Zr2Ti3VC6 (space group #123) was studied in HSE06, where its calculated VBM–CBM gap equals 0.00 eV.
CrFe2ZnN (space group #123) was studied in SCAN, where its calculated VBM–CBM gap equals 0.00 eV.